tetragonal ordered Cd0.2Zn0.8Se (I-4, tetragonal) by r2SCAN+rVV10 → B0 65 GPa
triclinic Mo3Ca2O8 (P-1, triclinic) by r2SCAN+U+rVV10 → B0 128 GPa
cubic WCaBa2O6 (Fm-3m, cubic) by r2SCAN+U → B0 124 GPa
SrGa2Sb2 (R-3m) by r²SCAN → B0 46 GPa
tetragonal Sc8BiS4 (I4/m, tetragonal) by r2SCAN+rVV10 → B0 84 GPa
alpha-FeSO4 by r2SCAN+U → B0 73 GPa
rhombohedral CrGeTe3 (R-3, rhombohedral) by r²SCAN → B0 21 GPa [observed: bulk modulus 48 GPa (298 K, Birch-Murnaghan fit with pressure derivative 4, high-pressure XRD)]
monoclinic Bi8Ga15NbP8 (C2, monoclinic) by r2SCAN+rVV10 → B0 63 GPa
orthorhombic Nb2ZrC3 (Immm, orthorhombic) by GGA-PBEsol → B0 292 GPa
tetragonal Mg6BaSi2 (P4/mmm, tetragonal) by r²SCAN → B0 46 GPa
monoclinic Cu3PbO6 (C2/m, monoclinic) by r²SCAN → B0 73 GPa
triclinic Ga13Fe11O32 (P-1, triclinic) by r2SCAN+U → B0 199 GPa
orthorhombic SnZnN2 (Pna21, orthorhombic) by r²SCAN → B0 151 GPa
Ba2MnRuO6 (C2/m) by r²SCAN → B0 119 GPa
cubic CuLi2Ge (F-43m, cubic) by r²SCAN → B0 68 GPa
monoclinic Sc5O6 (C2/m, monoclinic) by r2SCAN+rVV10 → B0 170 GPa
TbCd2Sn (P4/mmm) by r2SCAN+rVV10 → B0 69 GPa
tetragonal AuK2Cs2 (P4/mmm, tetragonal) by r²SCAN → B0 5 GPa
monoclinic GdOHS (P21/m, monoclinic) by r²SCAN → B0 70 GPa
Sc16MnAl47 (I4/mmm) by GGA-PBEsol → B0 91 GPa
orthorhombic GaMgF5 (C2221, orthorhombic) by r²SCAN → B0 89 GPa
Ca3Mg2Fe(CO3)6 (P-1) by r2SCAN+U → B0 99 GPa
cubic PtMo24W7 (Fm-3m, cubic) by GGA-PBEsol → B0 290 GPa
cubic ZrLa3O (Pm-3m, cubic) by r2SCAN+rVV10 → B0 66 GPa